First-principles data

hexagonal VNb2CN2 (space group P-6m2, #187), constrained to the TaNb2CN2 lattice / PBE / DOS within ~0.2 eV of E_F 0.478 states/eV per atom